DFT results

ordered Sn₀.₇₅Si₀.₂₅O₂ in P4̄m2, tetragonal, at 2.5 GPa; HSE12s; atomic volume: 12 Å3/atom